Computed values

At the PBEsol level, the band of the Si-O stretch of OH bonded to Si (2 modes per cell) at the reacting site before the step O-Ru(C5H5)* + H2O → O-Ru(OH)* + CpH (earlier: RuCp2 binds at O-H and loses Cp as CpH) on SiO2(101) (α-cristobalite, 4.9 single silanols/nm²) (lateral cell size 1.6 nm²) (remark: not checked against measurements; rough, from few k-points) shows a total in-plane IR intensity per cell (both components added) of 270 km/mol.